* InGaAl4P2As4 (space group Cm), +3% biaxial strain in the (100) plane: r2SCAN meta-GGA energy relative to the unstrained cell 20.75 meV/atom, mean in-plane stress, positive in tension 4.629 GPa